First-principles data

* Si(100)-(2×1), with one H on each dimer atom, gain peak (mostly the symmetric C-H stretch of CH2 bonded to C and N) in the infrared difference spectrum (after less before, reacting groups only, field normal to the surface, 20 cm-1 line width) of the step Si-H* + Hf(NEtMe)4 → Si-Hf(NEtMe)3* + HNEtMe, 1.2 nm² cell: r2SCAN+rVV10 (remark: not checked against measurements; this method's intensities are noisy on Si and Ge, and weak ones by twofold or more; the product may have lower forms) integrated absorption intensity A gained per cell, as for one IR line of equal height 5.8 km/mol